| Compound | Symmetry | Case | Theory | Remark | Result |
|---|---|---|---|---|---|
| Ti3Rh5 | Pbam | r2SCAN structure, axes c < a < b | HSE06 + Boltzmann transport with a constant mean free path | the same calculation in r2SCAN missed its lab check | ordinary low-field Hall coefficient RH for B ∥ a at 295 K (negative for electrons) 4.38 ×10⁻¹⁰ m³/C; 295 K ordinary Hall coeff. (low field, B along b, − for electrons, + for holes) 3.08 ×10⁻¹⁰ m³/C; RH (ordinary, B → 0, B ∥ c, T = 295 K, negative if electron-like) 6.06 ×10⁻¹⁰ m³/C; direction-averaged initial slope dρ_H/dB of the ordinary Hall resistivity at 295 K (negative if electron-like) 4.50 ×10⁻¹⁰ m³/C |
| SrHg2In2 | I4/mmm | r2SCAN lattice parameters and atomic positions | HSE06 + Boltzmann transport with a constant mean free path | not checked against measurements | orbital MR (B ⊥ I, Bλ = 100 T nm, three-axis average) 2.2 %; orbital MR (B ⊥ I, Bλ = 1000 T nm, three-axis average) 54 %; three-axis-averaged longitudinal orbital magnetoresistance at Bλ = 100 T·nm 0.79 %; three-axis-averaged longitudinal orbital magnetoresistance at Bλ = 1000 T·nm 14 % |
| near-interface Si dangling-bond defect backed by one N and two C at nitrided SiO2 on 4H-SiC(11-20) | - | 0.6 Å into the 4H-SiC from interface 1, total charge +1, reaction: Si-H + H on an anion → bare Si + H2 | HSE06 + transition-state theory with a kT/h prefactor | one path at one site in one model; this method missed its lab check | log10(k_forward [s⁻¹]), ZPE included, at 125 °C -11.7; log10(k_forward [s⁻¹]), ZPE included, at 400 °C -1.4; log10(k_reverse [s⁻¹]) at 125 °C, incl. ZPE 7.9; log10(k_reverse [s⁻¹]) at 400 °C, incl. ZPE 10.2 |
| ordered PbZr0.5Ti0.5O3 | R3m | substitutional H impurity at the O site, 9b site, 1 Ti and 1 Zr neighbors at an average distance of 2.05 Å, chemical potentials set to those of the pure elements | rev-vdW-DF2 with HSE06 band edges | not checked against measurements | defect formation energy with EF halfway between the VBM and CBM 3.55 eV; stable charge state q at midgap EF 1 e |
| gaseous RhH(CO)4 | - | name: tetracarbonylhydridorhodium | ωB97M-V without VV10//ωB97X-D3(BJ) | not checked against measurements | mean static electronic polarisability 14.2 Å3 |
| otherwise hydrogen-terminated Si(110) surface | - | band of the antisymmetric Si-H stretch of SiH3 bonded to Ge (one mode per cell) at the reacting site after the step SiH4(g) → SiH3* + H* (at two bonded surface atoms (bare Ge and bare Ge)), cell area 1.3 nm² | r²SCAN+rVV10 | the product may have lower forms | mean length of the bonds involved in the stretch 1.481 Å; Cartesian interatomic force constant along the bond 17.0 eV/Å² |
| clean (110) surface of tungsten | - | surface W atom (bonded to 10 W, and to W of the adsorbate; level with the adsorbate-free surface's top heavy atom) beside reacted WCl5 (split into Cl3W (on W) and 2 × Cl (on W)), adsorbate coverage of 0.88 per nm² | RPBE ΔSCF on r²SCAN+rVV10 geometries | its lab check passed, but had no case like this; other products may be lower | W 4f7/2 binding energy (referenced to the Fermi level, calibrated to one measured line) 30.99 eV; EB(W 4f7/2) − EB(substrate W 4f7/2) -0.41 eV |
| aqueous ligand substitution [AuCl(H2O)] + Cl⁻ → [AuCl2]⁻ + H2O | - | - | PBE0-D3(BJ)/SMD//B3LYP-D4 with no outer waters | the same calculation in ωB97M-V/SMD missed its lab check; the method's mean absolute error on like measurements is 8.8 log units | binding constant expressed as log10 K at 25 °C 15.3 |
| alpha-aluminum oxide | - | substitutional Os impurity at the Al site, spin-polarized, total moment 3 μB at charge state +2 and 2 μB at charge state +1 | HISS | such values missed their lab check | classical (Franck-Condon) emission energy for radiative electron capture at charge +2 5.64 eV; vertical defect-to-conduction-band transition energy, initial charge +1 7.88 eV; vertical emission energy for radiative hole capture at charge state +1 1.57 eV; E_abs for hole photoemission to the valence band from q = +2 (vertical) 3.81 eV |
| the gas-phase ion-pair formation e⁻ + AlCl2(NMe2) → AlCl(NMe2)⁺ + Cl⁻ + e⁻ | - | - | B2GP-PLYP-D3(BJ)//ωB97X-D3(BJ) | not checked against measurements | 0 K thermochemical threshold energy 8.60 eV |
| In-Ga-O in the amorphous phase (In:Ga at. ratio 3:1) | - | O atom (bonded to 1 In and 2 Ga; 3.45 Å from the defect) at an O vacancy (charge 0; the missing O was bonded to 1 In and 2 Ga; nearest metals Ga at 1.6 Å, Ga at 1.9 Å, In at 2.0 Å, Ga at 3.2 Å and In at 3.2 Å) | DFT (r2SCAN) | not checked against measurements; a learned potential made the glass; with the core hole its sign may differ | O 1s binding energy shift in the initial-state approximation, relative to the O mean in the pristine film -0.30 eV; O 1s binding energy shift in the initial-state approximation, relative to the same atom without the defect -0.01 eV |
| gaseous Co(tBu-dad) | - | name: (1,4-di-tert-butyl-1,4-diazabutadiene)cobalt | ωB97X-D3(BJ) | a ground state's spin is unsure | energy of zero-point vibrations 7.866 eV |
| PCl3 adsorbed on the hydroxylated monoclinic HfO2 (-111) surface (2.3 terminal OH/nm² and 2.3 bridging OH/nm²) | - | coverage 0.76 per nm², reacted: split into PCl2 (on Hf and O) and Cl (on Hf), 1 P-Cl bond opened | rev-vdW-DF2//r²SCAN+rVV10 | not checked against measurements; other products may be lower | E_ads for reactive adsorption from the gas phase (negative if exothermic) -2.23 eV |
| vacant O site in amorphous In–Ga–Zn oxide (In:Ga:Zn = 1:1:2) | - | 162-atom supercell, sample 5, EF at the CBM, referenced to ½O2 | DFT (r2SCAN) | a learned potential made the glass; not checked against measurements | formation energy of the most favorable site in the +2 charge state 2.54 eV; formation energy of the most favorable site in the 0 charge state 2.63 eV |
| an isolated pair of neutral Co and Xe atoms | - | lowest electronic state found, spin-unrestricted | scalar-relativistic r²SCAN | - | S² expectation value at an internuclear distance of 0.3 Å 0.76; S² expectation value at an internuclear distance of 0.35 Å 0.75; S² expectation value at an internuclear distance of 0.4 Å 0.75; S² expectation value at an internuclear distance of 0.45 Å 0.76; S² expectation value at an internuclear distance of 0.5 Å 0.76; S² expectation value at an internuclear distance of 0.6 Å 0.76 |
| splitting of chemisorbed SiClF3 into adsorbed SiF3 and a chlorine adatom on Si-terminated WSi2(112) with the tetragonal structure | - | - | harmonic transition-state theory on optB88-vdW//rev-vdW-DF2 | the same calculation in rev-vdW-DF2 missed its lab check on barriers | lg(k_fwd/s⁻¹) at 200 °C 6.8; lg(k_fwd/s⁻¹) at 300 °C 7.7; lg(k_fwd/s⁻¹) at 400 °C 8.3; base-10 logarithm of the per-site reverse rate constant in s⁻¹ at 300 °C and unit coverages -3.3; base-10 logarithm of the reactive sticking coefficient at 300 °C -5.2 |
| gas-phase reaction LaCp2(NHMe) → LaCp2 + NHMe | - | - | ωB97M(2)//PBE0-D3(BJ) | not checked against measurements | bond dissociation enthalpy at 298 K 362.6 kJ/mol |
| CoBr⁺ + Cl + 2e⁻ channel in electron ionization of gaseous CoClBr | - | - | CCSD(T)//ωB97X-D3(BJ) | not checked against measurements | 0 K thermochemical threshold energy 12.81 eV |
| β-Si3N4 | P63/m | C on N's site next to a vacancy of N, charge -1, spin 1/2, on the N site with 3 Si at a mean 1.73 Å and the N site with 3 Si at a mean 1.74 Å, about Cs symmetry, nucleus: N with 3 Si at 1.72 to 1.78 Å, 4.55 Å from the atom with the most spin | r²SCAN on HSE06 geometries | in a test radical the isotropic part was over 25% off the all-electron value | isotropic ¹⁴N hfcc 19.7 MHz; dipolar hyperfine coupling T of ¹⁴N (A∥ = A_iso + 2T) 2.72 MHz |
| gaseous LaHCl2 | - | name: dichlorohydridolanthanum | ωB97X-D3(BJ) | - | q_Hirshfeld(La) 0.93 e; q_Hirshfeld(H) -0.27 e; Hirshfeld charge per Cl atom -0.33 e |
| CH2CHOH on Cu(111) | - | - | r²SCAN+rVV10//rev-vdW-DF2 | the same calculation in rev-vdW-DF2 missed its lab check on binding energies | G_ads (harmonic), 10 Pa, 200 °C 0.48 eV; G_ads (harmonic), 10 Pa, 300 °C 0.71 eV; G_ads (harmonic), 10 Pa, 400 °C 0.95 eV |
| OH-terminated amorphous SiO2 (4.1 OH/nm²) | - | reaction O-H* + SiMe2(NMe2)2 → O-SiMe2(NMe2)* + HNMe2 (first ligand exchange), 1.45 nm² surface cell | r²SCAN+rVV10 | this method missed its lab check on barriers; a higher saddle may lie on the way; one patch of a glass that a learned potential made; the saddle covers only a later part of the step | E_act, measured from the start of the reaction coordinate 0.60 eV; ΔE‡ measured from the infinitely separated reactants -0.75 eV |
| In-Ga-O in the amorphous phase (In:Ga at. ratio 1:5) | - | O atom (neighbours Ga at 1.83 Å (which has 4 O), Ga at 1.88 Å (4 O), Ga at 2.14 Å (5 O)), defect-free, melt-quenched sample 2 | r²SCAN ΔSCF | not checked against measurements; a learned potential made the glass | O 1s core-level binding energy shift relative to the O average in the defect-free film 0.12 eV |
| Co-decorated Σ7(321)/[-111] STGB in fcc-Rh | - | solute in place of Rh, solute density per area 3.7 nm⁻² | PBEsol + Landauer transport | the same calculation in r2SCAN missed its lab check on pure metals' clean boundaries; what a magnetic solute adds depends strongly on the functional; may not be converged | specific resistance of the spin-up channel 0.894 fΩ m²; spin-down channel area-specific resistance 1.02 fΩ m² |
| Cu2O(100) with bridging OH at an areal density of 5.6/nm², standing in for copper's native oxide | - | reaction HfCl4 → HfCl3* + Cl* at a full inhibitor layer of aniline (bound by aniline + OH* → C6H6N* + H2O; 4.2 per nm²), less one molecule per cell,, 1.43 nm² supercell, gas pressure 10 Pa | transition-state theory on rev-vdW-DF2//r²SCAN+rVV10 | not checked against measurements; a lower path may exist; from a constrained structure, not a true saddle; the product can fall back, so it assumes a further step that takes 1 s; the top may be a constrained point on the way into the layer; with estimated vibrations | log10 of the net rate per site in s⁻¹ at 150 °C, ignoring competing reactions 3.7; log10 of the net rate per site in s⁻¹ at 250 °C, ignoring competing reactions 1.8; log10 of the net rate per site in s⁻¹ at 350 °C, ignoring competing reactions -0.4 |
| Si–H bond cleavage in Si(SiH3)3-H (Si cluster model) by H2O in aqueous solution | - | associative mechanism, in pure water, 3 extra water molecules treated explicitly | ωB97M-V/C-PCM//B3LYP-D4 | this method missed its lab check; the change with temperature is unreliable | log10 of the pseudo-first-order Eyring rate constant per bond in s⁻¹ at 80 °C in pure water -11.5; log10 of the pseudo-first-order Eyring rate constant per bond in s⁻¹ at 160 °C in pure water -8.5 |
| rearranged form of bare C54-TiSi2(001), after adsorbing 5.1 Cl per nm² | - | 1.57 nm² surface cell | rev-vdW-DF2//r²SCAN+rVV10 | a rebuilt layer, which a real surface needn't reach | electron work function 5.89 eV; work function change relative to the unmodified surface 1.31 eV |
| gas-phase dissociation WEtCl5⁺ (rearranged) → WCl5⁺ + C2H5 | - | - | ωB97M-V//ωB97X-D3(BJ) | not checked against measurements | ΔE of dissociation at 0 K 2.50 eV |
| gas-phase reaction SiCl(CH3)3 + Si(OH)(CH3)(OSiH3)2 → Si(CH3)(OSiH3)2(OSi(CH3)3) + HCl | - | second reactant: a molecular model of a silanol beside a methyl; surface modeled: a low-k organosilicate | transition-state theory with Eckart tunneling on r²SCAN-D4//ωB97X-D3(BJ) | not checked against measurements | log₁₀[k∞(100 °C)/(cm³ molec⁻¹ s⁻¹)] -30.7; log₁₀[k∞(200 °C)/(cm³ molec⁻¹ s⁻¹)] -27.7; log₁₀[k∞(300 °C)/(cm³ molec⁻¹ s⁻¹)] -25.8; log₁₀[k∞(400 °C)/(cm³ molec⁻¹ s⁻¹)] -24.4 |
| chlorine substituting for oxygen in amorphous indium gallium zinc oxide (In:Ga:Zn = 1:1:4) | - | oxygen site, original nearest neighbors: Ga 1.82 Å, Zn 1.90 Å, Zn 1.94 Å | DD-PBE0 | a learned potential made the glass; not checked against measurements; one site in one model | ΔE_rxn of O vacancy filling (½Cl2 reference, charge 0 → +1, EF = EC, negative when favored) -1.65 eV; ΔE_rxn of O vacancy filling (½Cl2 reference, charge +2 → +1, EF = EC, negative when favored) -3.02 eV |
| the gas-phase reaction Al(CH2CHCH2)(N(CH3)2)2 → Al(CH2CHCH)(N(CH3)2) + HN(CH3)2 | - | - | transition-state theory on ωB97M-V//PBE0-D3(BJ) with Lindemann falloff | this method missed its lab check on main-group rates; the saddle lies below the separated products | log10 of the first-order rate constant in s⁻¹ at 300 °C under 100 Pa of N2 -1.7 |
| monoclinic HfO2(001)/amorphous SiO2 stack | - | O atom (bonded to 1 Si at 1.61 Å and 2 Hf at 2.20 to 2.34 Å; 4.7 Å from the defect's centre; 0.2 Å into the monoclinic HfO2 from the interface) at an O vacancy with 2 La in place of 2 Hf beside it (charge -2; 1.0 Å into the monoclinic HfO2 from the interface) in a stack | r²SCAN ΔSCF on HSE06 geometries | atoms' shifts narrowly missed their lab check; one small model of the interface; includes a wider rearrangement of the stack | O 1s core-level shift relative to the same atom in the defect-free structure -0.39 eV |